HSE06 on r2SCAN geometries run on amorphous mixed oxide of indium, gallium and zinc in the atomic proportions 2:1:1, O atom (bonded to 3 In; to 4 In without the defect; 3.82 Å from the defect) at interstitial H (charge +1; as a hydroxyl; nearest metals Zn at 2.6 Å, In at 2.7 Å, In at 3.0 Å, In at 3.0 Å and In at 3.0 Å) (remark: such values missed their lab check; a learned potential made the glass; includes a lasting rearrangement of the glass) finished: quadrupole coupling C_Q of ¹⁷O = 4.53 MHz
LAK on r2SCAN geometries run on amorphous indium zinc oxide with an atomic In:Zn ratio of 2:1, O atom (bonded to 2 In and 1 Zn; to 3 In and 1 Zn without the defect; 3.10 Å from the defect) at an O vacancy (charge +2; the missing O was bonded to 3 In; nearest metals In at 2.3 Å, In at 2.7 Å, In at 2.8 Å, Zn at 2.9 Å and Zn at 3.0 Å) (remark: such values missed their lab check; a learned potential made the glass; includes a lasting rearrangement of the glass) finished: quadrupole coupling C_Q of ¹⁷O = 3.54 MHz
r2SCAN meta-GGA run on amorphous mixed oxide of indium, gallium and zinc in the atomic proportions 2:3:1, O atom (bonded to 1 In, 1 Ga and 1 Zn; 2.88 Å from the defect) at an O vacancy holding one H (charge -1; as H on metal; the missing O was bonded to 1 In, 2 Ga and 1 Zn; nearest metals Ga at 1.6 Å, Ga at 1.8 Å, Zn at 2.5 Å, In at 2.8 Å and Ga at 3.3 Å) (remark: such values missed their lab check; a learned potential made the glass; metals trap two of the electrons, and in HSE06 such forms are almost never as stable as charge +1) finished: quadrupole coupling C_Q of ¹⁷O = -5.22 MHz, field-gradient asymmetry η = 0.70
LAK on r2SCAN geometries run on amorphous indium gallium oxide with an atomic In:Ga ratio of 1:5, O atom (bonded to 2 In and 1 Ga; to 1 In and 2 Ga without the defect; 3.24 Å from the defect) at an O vacancy with two H 3.9 and 4.1 Å away (charge 0; as two H on metals; the missing O was bonded to 3 Ga; the metals nearest to the vacant site are Ga at 2.1 Å, Ga at 2.1 Å, Ga at 2.8 Å, Ga at 2.9 Å and Ga at 2.9 Å) (remark: such values missed their lab check; a learned potential made the glass; includes a lasting rearrangement of the glass) finished: quadrupole coupling C_Q of ¹⁷O = 4.58 MHz
HSE06 on r2SCAN geometries run on amorphous-phase In₂O₃, O atom (bonded to 4 In; 2.46 Å from the defect) at an O vacancy holding two H (charge +2; as one H on metal and a hydroxyl; the missing O was bonded to 4 In; nearest metals In at 2.1 Å, In at 2.1 Å, In at 2.4 Å, In at 2.6 Å and In at 3.5 Å) (remark: such values missed their lab check; a learned potential made the glass) finished: quadrupole coupling C_Q of ¹⁷O = -1.86 MHz
LAK on r2SCAN geometries run on amorphous In-Ga oxide (In:Ga = 1:2), O atom (bonded to 1 In and 2 Ga at 1.82 to 2.18 Å), defect-free, quenched sample 4 (remark: such values missed their lab check; a learned potential made the glass) finished: quadrupole coupling C_Q of ¹⁷O = 4.82 MHz
HSE06 on r2SCAN geometries run on amorphous mixed oxide of indium, gallium and zinc in the atomic proportions 3:2:1, O atom (bonded to 2 In, 1 Ga and 1 Zn; to 1 In, 1 Ga and 1 Zn without the defect; 2.49 Å from the defect) at interstitial H (charge -1; as H on metal; nearest metals In at 1.8 Å, Ga at 2.4 Å, Ga at 2.9 Å, In at 2.9 Å and Zn at 3.0 Å) (remark: such values missed their lab check; a learned potential made the glass; usually not the lowest form at this charge) finished: quadrupole coupling C_Q of ¹⁷O = -4.63 MHz
r2SCAN meta-GGA run on amorphous In-Ga oxide (In:Ga = 2:1), O atom (bonded to 3 In and 1 Ga; 2.78 Å from the defect) at interstitial H (charge -1; as a hydroxyl; nearest metals Ga at 2.4 Å, In at 2.5 Å, In at 2.7 Å, In at 2.7 Å and In at 2.8 Å) (remark: such values missed their lab check; a learned potential made the glass; metals trap two of the electrons, and in HSE06 such forms are almost never as stable as charge +1; the sign means little, as η is near 1) finished: quadrupole coupling C_Q of ¹⁷O = -2.19 MHz, field-gradient asymmetry η = 0.94
HSE06 on r2SCAN geometries run on amorphous indium gallium oxide with an atomic In:Ga ratio of 1:1, O atom (bonded to 1 In and 2 Ga; to 2 In and 2 Ga without the defect; 2.67 Å from the defect) at an O vacancy (charge 0; the missing O was bonded to 3 In and 1 Ga; nearest metals In at 1.7 Å, Ga at 1.8 Å, In at 2.2 Å, In at 2.6 Å and Ga at 3.0 Å) (remark: such values missed their lab check; a learned potential made the glass; the sign means little, as η is near 1) finished: quadrupole coupling C_Q of ¹⁷O = 4.25 MHz
LAK on r2SCAN geometries run on amorphous mixed oxide of indium, gallium and zinc in the atomic proportions 5:1:6, O atom (bonded to 1 In and 2 Zn; 3.46 Å from the defect) at an O vacancy with one H 2.7 Å away (charge -1; as H on metal; the missing O was bonded to 2 In and 2 Zn; the metals nearest to the vacant site are In at 1.7 Å, Zn at 1.9 Å, In at 2.0 Å, Zn at 2.7 Å and Ga at 3.6 Å) (remark: such values missed their lab check; a learned potential made the glass; it may ionize in a larger cell; metals trap two of the electrons, and in HSE06 such forms are almost never as stable as charge +1) finished: quadrupole coupling C_Q of ¹⁷O = 2.63 MHz
LAK on r2SCAN geometries run on amorphous mixed oxide of indium, gallium and zinc in the atomic proportions 2:1:3, O atom (bonded to 3 In and 1 Zn; 2.83 Å from the defect) at an O vacancy (charge +2; the missing O was bonded to 1 In and 3 Zn; nearest metals Zn at 1.9 Å, Zn at 2.1 Å, In at 2.5 Å, Zn at 2.6 Å and Zn at 3.1 Å) (remark: such values missed their lab check; a learned potential made the glass) finished: quadrupole coupling C_Q of ¹⁷O = 1.65 MHz
HSE06 on r2SCAN geometries run on amorphous In-Ga-Zn oxide (In:Ga:Zn = 10:1:1), O atom (bonded to 2 In and 1 Ga; 3.29 Å from the defect) at an O vacancy holding one H (charge +1; as H on metal; the missing O was bonded to 3 In and 1 Zn; nearest metals In at 2.2 Å, In at 2.3 Å, Zn at 2.7 Å, In at 2.7 Å and Zn at 3.6 Å) (remark: such values missed their lab check; a learned potential made the glass) finished: quadrupole coupling C_Q of ¹⁷O = 4.68 MHz
r2SCAN with semicore states run on amorphous gallium zinc oxide with an atomic Ga:Zn ratio of 5:1, O atom (bonded to 3 Ga at 1.82 to 1.93 Å), defect-free, melt-quenched sample 8 (remark: such values missed their lab check; a learned potential made the glass) finished: quadrupole coupling C_Q of ¹⁷O = 5.51 MHz
r2SCAN meta-GGA run on amorphous indium zinc oxide with an atomic In:Zn ratio of 5:1, O atom (bonded to 2 In and 2 Zn; 3.44 Å from the defect) at an O vacancy holding one H (charge +1; as H on metal; the missing O was bonded to 2 In and 1 Zn; nearest metals Zn at 1.9 Å, In at 2.2 Å, In at 2.5 Å, Zn at 3.2 Å and In at 3.2 Å) (remark: such values missed their lab check; a learned potential made the glass) finished: quadrupole coupling C_Q of ¹⁷O = 3.29 MHz, field-gradient asymmetry η = 0.27
LAK on r2SCAN geometries run on amorphous mixed oxide of indium, gallium and zinc in the atomic proportions 1:2:1, O atom (bonded to 2 Ga and 1 Zn; 3.62 Å from the defect) at an O vacancy holding one H (charge -1; as H on metal; the missing O was bonded to 1 In, 1 Ga and 1 Zn; nearest metals Ga at 1.6 Å, Zn at 1.7 Å, In at 2.5 Å, Zn at 3.2 Å and Ga at 3.2 Å) (remark: such values missed their lab check; a learned potential made the glass; metals trap two of the electrons, and in HSE06 such forms are almost never as stable as charge +1) finished: quadrupole coupling C_Q of ¹⁷O = 5.19 MHz
r2SCAN meta-GGA run on amorphous In-Zn oxide (In:Zn = 1:2), O atom (bonded to 1 In and 3 Zn; 2.54 Å from the defect) at an O vacancy holding one H (charge -1; as H on metal; the missing O was bonded to 2 In and 2 Zn; nearest metals Zn at 1.9 Å, In at 1.9 Å, Zn at 2.4 Å, In at 2.6 Å and Zn at 3.0 Å) (remark: such values missed their lab check; a learned potential made the glass; it may ionize in a larger cell; metals trap two of the electrons, and in HSE06 such forms are almost never as stable as charge +1) finished: quadrupole coupling C_Q of ¹⁷O = 2.87 MHz, field-gradient asymmetry η = 0.84
HSE06 on r2SCAN geometries run on amorphous In-Ga oxide (In:Ga = 3:1), O atom (of a hydroxyl; neighbours In at 2.13 Å (which has 6 O), Ga at 2.20 Å (5 O), In at 2.25 Å (6 O); H at 0.974 Å; 0.97 Å from the defect) at interstitial H (charge +1; as a hydroxyl; nearest metals Ga at 2.2 Å, In at 2.6 Å, In at 2.6 Å, In at 2.7 Å and In at 2.7 Å) (remark: such values missed their lab check; a learned potential made the glass) finished: quadrupole coupling C_Q of ¹⁷O = -5.89 MHz, field-gradient asymmetry η = 0.48
HSE06 on r2SCAN geometries run on amorphous Ga-Zn oxide (Ga:Zn = 1:2), O atom (bonded to 3 Zn; 3.16 Å from the defect) at an O vacancy (charge 0; the missing O was bonded to 1 Ga and 3 Zn; nearest metals Zn at 1.5 Å, Ga at 1.7 Å, Zn at 2.2 Å, Zn at 2.2 Å and Zn at 3.3 Å) (remark: such values missed their lab check; a learned potential made the glass) finished: quadrupole coupling C_Q of ¹⁷O = 5.33 MHz
LAK on r2SCAN geometries run on a-InGaZnO₄ (low density, 5.24 g/cc), O atom (bonded to 1 In, 1 Ga and 1 Zn; to 1 In, 1 Ga and 2 Zn without the defect; 2.93 Å from the defect) at an O vacancy with one H 2.8 Å away (charge -1; as H on metal; the missing O was bonded to 2 Ga and 2 Zn; the metals nearest to the vacant site are Ga at 1.5 Å, Ga at 1.6 Å, Zn at 2.5 Å, Zn at 2.8 Å and Ga at 3.6 Å) (remark: such values missed their lab check; a learned potential made the glass; metals trap two of the electrons, and in HSE06 such forms are almost never as stable as charge +1) finished: quadrupole coupling C_Q of ¹⁷O = 4.03 MHz
HSE06 on r2SCAN geometries run on amorphous gallium zinc oxide with an atomic Ga:Zn ratio of 1:5, O atom (bonded to 1 Ga and 3 Zn; 3.18 Å from the defect) at an O vacancy holding one H (charge -1; as H on metal; the missing O was bonded to 4 Zn; nearest metals Zn at 1.6 Å, Zn at 1.7 Å, Zn at 1.7 Å, Zn at 2.2 Å and Zn at 3.5 Å) (remark: such values missed their lab check; a learned potential made the glass; metals trap two of the electrons, and in HSE06 such forms are almost never as stable as charge +1) finished: quadrupole coupling C_Q of ¹⁷O = -3.58 MHz
HSE06 on r2SCAN geometries run on amorphous mixed oxide of indium, gallium and zinc in the atomic proportions 1:3:6, O atom (of a hydroxyl; neighbours Ga at 1.88 Å (which has 4 O), Zn at 2.03 Å (4 O); H at 0.985 Å; 0.99 Å from the defect) at interstitial H (charge -1; as a hydroxyl; nearest metals Zn at 2.2 Å, Zn at 2.4 Å, Ga at 2.4 Å, Zn at 2.7 Å and Zn at 2.8 Å) (remark: such values missed their lab check; a learned potential made the glass; metals trap two of the electrons, and in HSE06 such forms are almost never as stable as charge +1; includes a lasting rearrangement of the glass) finished: quadrupole coupling C_Q of ¹⁷O = -5.53 MHz, field-gradient asymmetry η = 0.52
r2SCAN with semicore states run on amorphous gallium zinc oxide with an atomic Ga:Zn ratio of 2:1, O atom (bonded to 3 Ga at 1.86 to 1.94 Å), defect-free, melt-quenched sample 3 (remark: such values missed their lab check; a learned potential made the glass) finished: quadrupole coupling C_Q of ¹⁷O = 6.42 MHz
LAK on r2SCAN geometries run on amorphous mixed oxide of indium, gallium and zinc in the atomic proportions 4:1:1, O atom (bonded to 3 In and 1 Zn; 3.71 Å from the defect) at an O vacancy holding two H (charge +2; as one H on metal and a hydroxyl; the missing O was bonded to 3 In and 1 Zn; nearest metals In at 2.1 Å, In at 2.3 Å, Zn at 2.3 Å, In at 2.6 Å and Ga at 3.3 Å) (remark: such values missed their lab check; a learned potential made the glass; the sign means little, as η is near 1) finished: quadrupole coupling C_Q of ¹⁷O = -2.06 MHz
r2SCAN meta-GGA run on amorphous In-Zn oxide (In:Zn = 1:1), O atom (bonded to 2 In and 2 Zn; 2.87 Å from the defect) at an O vacancy holding two H (charge 0; as two H on metals; the missing O was bonded to 3 In; nearest metals In at 1.9 Å, In at 2.3 Å, In at 2.4 Å, Zn at 3.2 Å and Zn at 3.3 Å) (remark: such values missed their lab check; a learned potential made the glass; includes a lasting rearrangement of the glass) finished: quadrupole coupling C_Q of ¹⁷O = 1.97 MHz, field-gradient asymmetry η = 0.69
r2SCAN with semicore states run on amorphous indium zinc oxide with an atomic In:Zn ratio of 1:3, O atom (bonded to 2 In and 2 Zn at 2.03 to 2.28 Å), defect-free, melt-quenched sample 6 (remark: such values missed their lab check; a learned potential made the glass) finished: quadrupole coupling C_Q of ¹⁷O = 2.34 MHz
HSE06 on r2SCAN geometries run on amorphous mixed oxide of indium, gallium and zinc in the atomic proportions 5:1:3, O atom (bonded to 3 In; to 4 In without the defect; 3.39 Å from the defect) at interstitial H (charge +1; as a hydroxyl; nearest metals Ga at 2.3 Å, In at 2.5 Å, Ga at 2.8 Å, In at 2.9 Å and Zn at 3.0 Å) (remark: such values missed their lab check; a learned potential made the glass; includes a lasting rearrangement of the glass) finished: quadrupole coupling C_Q of ¹⁷O = 4.69 MHz
r2SCAN meta-GGA run on amorphous mixed oxide of indium, gallium and zinc in the atomic proportions 2:1:2, O atom (bonded to 2 In and 1 Zn; 3.31 Å from the defect) at interstitial H (charge +1; as a hydroxyl; nearest metals In at 2.5 Å, In at 2.5 Å, In at 2.7 Å, Zn at 3.0 Å and In at 3.3 Å) (remark: such values missed their lab check; a learned potential made the glass; the sign means little, as η is near 1) finished: quadrupole coupling C_Q of ¹⁷O = 4.90 MHz, field-gradient asymmetry η = 0.97
HSE06 on r2SCAN geometries run on amorphous gallium zinc oxide with an atomic Ga:Zn ratio of 1:1, O atom (bonded to 1 Ga and 3 Zn; 3.05 Å from the defect) at an O vacancy (charge 0; the missing O was bonded to 3 Ga; nearest metals Ga at 1.6 Å, Ga at 1.7 Å, Ga at 2.4 Å, Zn at 3.0 Å and Zn at 3.4 Å) (remark: such values missed their lab check; a learned potential made the glass) finished: quadrupole coupling C_Q of ¹⁷O = 3.54 MHz
r2SCAN with semicore states run on amorphous mixed oxide of indium, gallium and zinc in the atomic proportions 1:4:1, O atom (bonded to 1 In and 2 Ga at 1.78 to 2.15 Å), defect-free, melt-quenched sample 4 (remark: such values missed their lab check; a learned potential made the glass) finished: quadrupole coupling C_Q of ¹⁷O = 5.18 MHz
LAK on r2SCAN geometries run on amorphous mixed oxide of indium, gallium and zinc in the atomic proportions 4:2:3, O atom (bonded to 2 Ga and 1 Zn; 2.67 Å from the defect) at an O vacancy with one H 2.8 Å away (charge -1; as H on metal; the missing O was bonded to 3 In; the metals nearest to the vacant site are In at 1.9 Å, In at 2.0 Å, In at 2.5 Å, In at 3.1 Å and In at 3.2 Å) (remark: such values missed their lab check; a learned potential made the glass; metals trap two of the electrons, and in HSE06 such forms are almost never as stable as charge +1) finished: quadrupole coupling C_Q of ¹⁷O = 5.14 MHz